Computed values

* YAgS2 (#164): PET-OMAD-S+D3(BJ) (machine-learned potential) formation energy per atom -1.44 eV atom⁻¹